Compound  Space group  System  Functional  Remark  Result
trigonal Zr2CuAsP  P3m1, no. 156  at 7.5 GPa  r²SCAN+SOC  -  density of electronic states g(E) within roughly 0.2 eV on either side of the Fermi level 0.487 states/eV per atom
orthorhombic NiCu5  Cmmm, no. 65  -  HISS  -  cell volume per atom 11.6 Å^3/atom
tetragonal Pb4SbAsBr2  I-4m2, no. 119  -  r²SCAN  -  density ρ 7.482 g cm⁻³; avg. NN distance rNN 2.993 angstrom; length of lattice vector a 6.333 angstrom; c-axis lattice parameter 13.12 angstrom; mean bond length between the Pb site and its 6 nearest neighbours 3.218 angstrom
orthorhombic K4Ca4AsP3  Amm2, no. 38  -  GGA-PBEsol  -  energy relative to the I4mm ordering -0.044 meV per atom
NiAs-type niobium monosulfide  P63/mmc, no. 194  at 7.5 GPa  GGA-PBEsol  -  density of electronic states g(E) within roughly 0.2 eV on either side of the Fermi level 0.635 states/eV per atom; average vF 5.373 10⁵ m/s
monoclinic Se2S  P21, no. 4  at 8 GPa  r²SCAN+D3(BJ)  doubtful  harmonic average of the effective mass of holes over crystal directions 0.442 mₑ
cubic MgVF6  Fm-3m, no. 225  -  r²SCAN  doubtful: the run may have ended in a false, metastable or unconverged electronic or spin state  enthalpy of formation -3.39 eV/atom
tetragonal Sr4CuAuSb2  P4/mmm, no. 123  -  optB88-vdW  -  K0 39 GPa
orthorhombic TiIrSi  Pnma, no. 62  +0.5% uniaxial strain along [001]  r²SCAN  -  cell volume per atom 14.5 Å^3/atom
orthorhombic ZrZnSnAl  Pmmm, no. 47  -  PET-OMat-S (machine-learned potential)  -  K0 81 GPa
tetragonal Pd8Cu  I4/mmm, no. 139  -  GFN1-xTB (tight binding)  -  K0 141 GPa
triclinic Cd2SiGeP3As  P1, no. 1  -  TPSSh  -  calculated band-gap energy 1.79 eV
monoclinic HfSnSSe3  Cm, no. 8  -  r²SCAN+rVV10  -  length of lattice vector a 13.96 angstrom; b 3.745 angstrom; c-axis lattice parameter 6.554 angstrom; density ρ 6.182 g cm⁻³; avg. NN distance rNN 2.612 angstrom; β (conventional cell) 117.4 deg
hexagonal CsScS2  P63/mmc, no. 194  -  HSE  -  calculated smallest direct gap 3.502 eV
orthorhombic InNi4  Immm, no. 71  spins ferromagnetic  GGA-PBEsol  -  net spin moment 0.23 μB per atom
tetragonal CrPt6Pb  P4/mmm, no. 123  -  PBEsol+SOC  -  density of electronic states g(E) within roughly 0.2 eV on either side of the Fermi level 0.990 states/eV per atom; largest atomic spin magnetic moment 2.637 Bohr magnetons; maximum absolute local orbital moment 0.196 Bohr magnetons